Calculated properties

HSE06 predicts that interstitial O near the interface of amorphous HfO2 on amorphous InGa3Zn2O8 (1.0 Å into the amorphous InGa3Zn2O8 from interface 2, bonded to 1 Hf + 1 In + 2 O at charge +2, bonded to 2 Hf + 1 In at charge -2) (remark: one site in one model; the defect moves or rebonds away from this site; not converged with the cell's size; this method missed its lab check) has an effective electron correlation energy, U_eff, of the defect in charge state -1 of -1.36 eV.
HISS predicts that near-interfacial N_i defect in a SiO2/Si3N4 stack (located 1.1 Å inside the amorphous SiO2 layer from interface 2, coordinated by 1 N + 1 Si at charge +1 and by 3 Si at charge -3) (remark: one site in one model; its depth differs with its charge; the same calculation in HSE06 missed its lab check) has an effective electron correlation energy, U_eff, of the defect in charge state 0 of -0.19 eV.
r2SCAN predicts that interstitial H near the interface of nitrided SiO2 on 4H-SiC(11-20) (1.4 Å into the amorphous SiO2 from interface 1, bonded to 1 N at charge +1, bonded to 1 Si at charge -1) (remark: one site in one model; the H stays a proton, with its electrons on the stack's own atoms; its depth differs with its charge; the same calculation in HSE06 missed its lab check) has an effective electron correlation energy, U_eff, of the defect in charge state 0 of -1.61 eV.
HSE06 gives V_Ga near the HfO2/(0001)-oriented GaN interface (GaN (0001) Ga-face against HfO2, interface 1, 3.5 Å into GaN, site bonded to 4 N) (remark: one site in one model; the defect moves or rebonds away from this site; includes a wider rearrangement of the stack; not converged with the cell's size; an unsure charge correction; this method missed its lab check) an effective electron correlation energy, U_eff, of the defect in charge state +3 of 1.08 eV.
HISS predicts that N replacing O near the interface of an amorphous Al2O3 layer on amorphous InGaZnO4 (interface 2, depth 0.4 Å into a-Al2O3, CN(Al) = 2, CN(In) = 2) (remark: one site in one model; includes a wider rearrangement of the stack; not converged with the cell's size; an unsure charge correction; the same calculation in HSE06 missed its lab check) has an effective electron correlation energy, U_eff, of the defect in charge state +4 of 1.22 eV and an effective electron correlation energy, U_eff, of the defect in charge state +3 of -0.84 eV.
r2SCAN gives extra O atom at an interstitial site near the amorphous Al2O3/amorphous In3GaZn2O8 interface (d = 2.6 Å into a-In3GaZn2O8 (interface 2), coordination 1 O + 1 Zn for charge +1 and 1 Ga + 1 In + 1 Zn for charge -2) (remark: one site in one model; its depth differs with its charge; the same calculation in HSE06 missed its lab check) an effective electron correlation energy, U_eff, of the defect in charge state -1 of 0.10 eV.
HISS gives a Ga vacancy near the Si3N4/Al0.25Ga0.75N interface, polar faces (Al0.25Ga0.75N side of interface 1 (metal face (0001), against Si3N4), 0.7 Å deep, coordinated by 4 N) (remark: one site in one model; includes a wider rearrangement of the stack; not converged with the cell's size; the same calculation in HSE06 missed its lab check) an effective electron correlation energy, U_eff, of the defect in charge state +3 of 0.96 eV and an effective electron correlation energy, U_eff, of the defect in charge state +2 of -0.27 eV.
HISS gives O_i defect in amorphous Ga-Zn oxide, cation ratio Ga:Zn = 2:1 (at a site where it rests at charge 0 as a peroxide ion, with O bonded to Ga at 1.95 Å, Zn at 2.03 Å, Ga at 2.03 Å, and O bonded to Ga at 1.99 Å, Zn at 2.22 Å) (remark: a learned potential made the glass; not checked against measurements, and a related check on crystals missed; a single hole may be bound too weakly; one site in one model; includes a lasting rearrangement of the glass; a lower form of another sort isn't counted) an effective correlation energy U_eff of -1.44 eV.